First-principles data

PET-OMat-S (machine-learned potential) run on orthorhombic GeSi3C3Sn (Amm2) finished: E_f = 0.25 eV atom⁻¹